{"formula": "SrCaRu2Pb4O12", "sg": "P-1", "xc": "PBEsol+DMFT", "largest long-lived d-shell local moment in the paramagnetic state [μB]": 1.431, "instantaneous d-shell moment (maximum over sites) [μB]": 2.098}
{"formula": "(100) LuFe2Si2 surface", "sg": "I4/mmm", "case": "d_slab = 5.8 Å", "xc": "PBEsol+DMFT", "largest long-lived d-shell local moment in the paramagnetic state [μB]": 1.108, "instantaneous d-shell moment (maximum over sites) [μB]": 1.954, "effective mass enhancement": 2.102}
{"formula": "(11-20) FePt2Au surface", "sg": "R-3m", "case": "d_slab = 4.1 Å", "xc": "PBEsol+DMFT", "largest long-lived d-shell local moment in the paramagnetic state [μB]": 2.946, "instantaneous d-shell moment (maximum over sites) [μB]": 3.058}
{"formula": "Fe5CoSi2", "sg": "P-4m2", "case": "Co-site Pt, substituted fraction x = 1/4", "xc": "PBEsol+DMFT", "largest long-lived d-shell local moment in the paramagnetic state [μB]": 2.409, "instantaneous d-shell moment (maximum over sites) [μB]": 2.656}
{"formula": "CrGaF4", "sg": "C2/c", "xc": "PBEsol+DMFT", "largest long-lived d-shell local moment in the paramagnetic state [μB]": 2.946, "instantaneous d-shell moment (maximum over sites) [μB]": 3.025}
{"formula": "MnFe9Co2", "sg": "P4/mmm", "xc": "PBEsol+DMFT", "largest long-lived d-shell local moment in the paramagnetic state [μB]": 3.018, "instantaneous d-shell moment (maximum over sites) [μB]": 3.345}
{"formula": "(11-20) Ti3NiS6 surface", "sg": "R-3", "case": "d_slab = 5.8 Å", "xc": "PBEsol+DMFT", "largest long-lived d-shell local moment in the paramagnetic state [μB]": 0.234, "instantaneous d-shell moment (maximum over sites) [μB]": 1.499}
{"formula": "TaV5Rh2", "sg": "P-4m2", "xc": "PBEsol+DMFT", "largest long-lived d-shell local moment in the paramagnetic state [μB]": 0.205, "instantaneous d-shell moment (maximum over sites) [μB]": 1.901}
{"formula": "Fe2Pd6Ag", "case": "thin (001)-oriented layer, roughly 8 angstroms thick, using the ordered phase's crystallographic axes, outermost iron atoms replaced by nickel", "xc": "PBEsol+DMFT", "largest long-lived d-shell local moment in the paramagnetic state [μB]": 0.937, "instantaneous d-shell moment (maximum over sites) [μB]": 1.049}
{"formula": "ZrMnRh2", "sg": "P4/mmm", "xc": "PBEsol+DMFT", "remark": "not the ground state", "largest long-lived d-shell local moment in the paramagnetic state [μB]": 3.947, "instantaneous d-shell moment (maximum over sites) [μB]": 4.049}
{"formula": "MoCoGa", "sg": "F-43m", "case": "Mo-site vanadium, substituted fraction x = 1/8", "xc": "PBEsol+DMFT", "largest long-lived d-shell local moment in the paramagnetic state [μB]": 0.092, "instantaneous d-shell moment (maximum over sites) [μB]": 1.901}
{"formula": "A15 Cr3Rh", "sg": "Pm-3n", "case": "Sc substituting for Cr, 1 in 24", "xc": "PBEsol+DMFT", "largest long-lived d-shell local moment in the paramagnetic state [μB]": 0.695, "instantaneous d-shell moment (maximum over sites) [μB]": 2.164}
{"formula": "Ni12In2AlGa", "sg": "I4/mmm", "xc": "PBEsol+DMFT", "largest long-lived d-shell local moment in the paramagnetic state [μB]": 0.201, "instantaneous d-shell moment (maximum over sites) [μB]": 1.017, "effective mass enhancement": 1.772}
{"formula": "Ba3PdPt2Mn3Ga3", "sg": "Cm", "xc": "PBEsol+DMFT", "largest long-lived d-shell local moment in the paramagnetic state [μB]": 3.616, "instantaneous d-shell moment (maximum over sites) [μB]": 3.728}
{"formula": "Fe3B2", "sg": "P4/mbm", "xc": "PBEsol+DMFT", "largest long-lived d-shell local moment in the paramagnetic state [μB]": 1.329, "instantaneous d-shell moment (maximum over sites) [μB]": 2.135}
{"formula": "FeAs4", "sg": "C2/m", "xc": "PBEsol+DMFT", "largest long-lived d-shell local moment in the paramagnetic state [μB]": 0.056, "instantaneous d-shell moment (maximum over sites) [μB]": 1.515}
{"formula": "Zr2Ni4GaSb", "sg": "P-3m1", "xc": "PBEsol+DMFT", "largest long-lived d-shell local moment in the paramagnetic state [μB]": 0.065, "instantaneous d-shell moment (maximum over sites) [μB]": 1.030}
{"formula": "MnIn2SnO6", "sg": "R-3", "case": "neutral In vacancy, 30-atom cell", "xc": "PBEsol+DMFT", "remark": "not the ground state", "largest long-lived d-shell local moment in the paramagnetic state [μB]": 4.880, "instantaneous d-shell moment (maximum over sites) [μB]": 4.892}
{"formula": "Co6BSi2", "sg": "P-62m", "xc": "PBEsol+DMFT", "largest long-lived d-shell local moment in the paramagnetic state [μB]": 0.397, "instantaneous d-shell moment (maximum over sites) [μB]": 1.446, "effective mass enhancement": 1.679}
{"formula": "MnPt2Ni9", "sg": "P-3m1", "xc": "PBEsol+DMFT", "largest long-lived d-shell local moment in the paramagnetic state [μB]": 3.754, "instantaneous d-shell moment (maximum over sites) [μB]": 3.874}
{"formula": "MnPd2O6", "sg": "P-31m", "case": "neutral O-site vacancy, 27 atoms per supercell", "xc": "PBEsol+DMFT", "largest long-lived d-shell local moment in the paramagnetic state [μB]": 2.996, "instantaneous d-shell moment (maximum over sites) [μB]": 3.206}
{"formula": "MgCr6P4", "sg": "P-6m2", "case": "neutral Cr antisite on the P site (9-fold site), 33 atoms per supercell", "xc": "PBEsol+DMFT", "largest long-lived d-shell local moment in the paramagnetic state [μB]": 0.644, "instantaneous d-shell moment (maximum over sites) [μB]": 2.041}
{"formula": "Ba4MnCuSi6", "sg": "Fmm2", "xc": "PBEsol+DMFT", "remark": "not the ground state", "largest long-lived d-shell local moment in the paramagnetic state [μB]": 3.597, "instantaneous d-shell moment (maximum over sites) [μB]": 3.697}
{"formula": "δ′-NbN", "sg": "P6_3/mmc", "xc": "PBEsol+DMFT", "largest long-lived d-shell local moment in the paramagnetic state [μB]": 0.046, "instantaneous d-shell moment (maximum over sites) [μB]": 1.590, "effective mass enhancement": 1.102}